Calculated properties

Sb2Te2Se, freestanding sheet, biaxially strained in plane by +4%
functional: GGA-PBEsol
E_vac − E_VBM: 5.11 eV

Pt4S5Te2Se, freestanding sheet, at the lattice parameters of Sn4S5Te2Se
functional: HSE03
remark: doubtful
E_vac − E_VBM: 5.65 eV